DFT results

compound  space group  experimental value  method  remark  calculated VBM–CBM gap [eV]
hexagonal Tm₂Mn₁₂P₇  #174  -  r2SCAN  4f levels left out  0.0
monoclinic SbSeI  #11  SbSeI (Pnma): band gap 1.7 eV  HSE06  -  1.4
TlCu2MnCl8  P-1  -  HSE06  -  1.6
monoclinic Zr₂TiS₆  #12  -  HSE06  -  1.3